r²SCAN predicts that EuCd(OH)2Cl2 in P3m1 has a site moments (Eu) of 6.61 μB.
r2SCAN+rVV10 gives NbBeBi in Cmcm a field gradient Vzz (Nb) of 2.06 ×10²¹ V/m², a field gradient's asymmetry (Nb) of 0.04, a quadrupole coupling size (Nb) of 15.9 MHz, a highest NQR line (Nb) of 2.65 MHz, a field gradient Vzz (Be) of 0.27 ×10²¹ V/m² and a field gradient's asymmetry (Be) of 0.30.
r²SCAN predicts that ThPaO4 in R-3m has a volume of 14.2 Å³/atom.
r2SCAN+rVV10 gives strontium monocarbide in C2/m an interband ε2 (3 eV) of 1.4 and an interband ε2 (5 eV) of 2.1.
r2SCAN+rVV10 shifted to the HSE06 gap gives Ba2CaAl2P4 in C2/m a refractive index at long wavelengths of 2.88, an electronic permittivity of 8.31, a refractive index at 589 nm of 3.26, a birefringence at long wavelengths of 0.058, a birefringence at 589 nm of 0.297 and an onset of direct absorption at 1 per μm of 1.30 eV.
r²SCAN gives PaFeSi in Cmcm a mean interband ε2 from 800 to 2500 nm of 42.
r2SCAN+rVV10 predicts that BaAg2OsCl8 in P-1 has a volume of 24.5 Å³/atom.
r2SCAN+rVV10 predicts that C19H14N4OS in P-1 has a field gradient Vzz (O) of -18.0 ×10²¹ V/m², a field gradient's asymmetry (O) of 0.23, a quadrupole coupling size (O) of 11.1 MHz, a highest NQR line (O) of 3.31 MHz, a field gradient Vzz (S) of -22.5 ×10²¹ V/m² and a field gradient's asymmetry (S) of 0.82.